DFT results

HfZrTiN$_{3}$ (hafnium zirconium titanium nitride) [#156], $\mathrm{V_{Zr}}$ (q = 0), 24-atom supercell, referenced to the pure elements / PET-OMAD-S (machine-learned potential) / formation energy 3.14 eV
Ge$_{2}$Bi$_{2}$Se$_{5}$ [#164], nanosheet, 1 ML / PBE0@PBE / electron affinity 4.43 eV